Computed values

r²SCAN run on ErAuIn (P-62m) finished: states at Fermi level with spin-orbit coupling = 0.31 per eV per atom
r²SCAN run on Mg2Pt5Cu (I4/mmm) finished: states at Fermi level with spin-orbit coupling = 0.55 per eV per atom, cohesive energy with spin-orbit coupling = 4.71 eV/atom
r²SCAN run on SrPt2GeSi (P4/nmm) finished: states at Fermi level with spin-orbit coupling = 0.42 per eV per atom
r2SCAN+rVV10 run on Cs4KPu3Cl12 (Im-3m) finished: states at Fermi level with spin-orbit coupling = 0.42 per eV per atom